First-principles data

Compound; Space group; Functional; Result
Bi2 In1 Sb1 Te6; Cm; r²SCAN+D3(BJ); hole mass (harmonic mean over directions) 0.364 m_e
CsRbAu2H6; I-4m2; optPBE-vdW; "hole mass (harmonic mean over directions) 0.533 m_e; shear modulus (Hill average) 8.40 GPa; Young's modulus (Hill average) 21.12 GPa; highest zone-centre vibration of the computed cell 1929 cm⁻¹; energy of mixing from CsAuH3 and RbAuH3 in the I4/mmm structure 4.517 meV/atom; Poisson's ratio (Hill average) 0.257"